Computed values

Compound, Space group, Case, Theory, Remark, Result
antifluorite Li2O(111) grown on orthorhombic Si2N2O(100), -, -, r2SCAN+rVV10, -, work of separation 0.31 J/m²; interface dipole -0.21 eV
Cd3MgTe4, Amm2, -, r2SCAN+rVV10 and r2SCAN, -, hole polaron mass 0.77 m_e
Al3B2Ru4, P4/mmm, holes in the valence band, r2SCAN + spin-orbit coupling, "The undoped crystal's own electrons and holes change the coefficient by 10 μV/K or more up to 10²¹ per cm³ at 300 K, up to 10²¹ at 600 K and up to 10²¹ at 900 K, and the second set's often at heavier doping and lower temperature too. Those values hang on the overlap, and on giving electrons and holes the same relaxation time. r2SCAN can close a real gap. HSE06 gives these bands no gap", Seebeck coefficient at 300 K (doping 1e+18 per cm³) 1 μV/K; Seebeck coefficient at 300 K (doping 1e+19 per cm³) 1 μV/K; Seebeck coefficient at 300 K (doping 1e+20 per cm³) 1 μV/K
MnO8Se2, C2/m, evaluated at temperature T = 300 K, r2SCAN+rVV10, -, lattice thermal conductivity within one 100 nm grain (a) 1.1 W/(m K); lattice thermal conductivity within one 100 nm grain (b) 0.48 W/(m K); lattice thermal conductivity within one 100 nm grain (c) 6.1 W/(m K)
rhombohedral Bi2Se3, R-3m, -, r2SCAN + spin-orbit coupling, "The undoped crystal's own electrons and holes change the coefficient by 10 μV/K or more up to 10¹⁸ per cm³ at 300 K, up to 10¹⁹ at 600 K and up to 10²⁰ at 900 K, and the second set's often at heavier doping and lower temperature too. Those values, of which some even have their sign reversed, hang on the gap, and on giving electrons and holes the same relaxation time. r2SCAN usually makes a gap too narrow. HSE06 gives these bands a gap of 0.09 eV", undoped Seebeck coefficient (600 K) -34 μV/K; undoped Seebeck coefficient (900 K) -16 μV/K
Ti3Ir2Ga, P4/mmm, -, r²SCAN, -, field gradient Vzz (Ir) 7.20 ×10²¹ V/m²; field gradient's asymmetry (Ir) 0.00; quadrupole coupling size (Ir) 142 MHz; highest NQR line (Ir) 71.0 MHz
AgAuLa2Rh, P21/m, -, r²SCAN, -, field gradient Vzz (Au) -21.5 ×10²¹ V/m²; field gradient's asymmetry (Au) 0.63
CuHfPtZr, Amm2, -, r²SCAN, -, field gradient Vzz (Pt) 31.7 ×10²¹ V/m²; field gradient's asymmetry (Pt) 0.07